First-principles data

WC gives C2NiSc (P4/nmm) a V/N of 10.1 Å³/atom.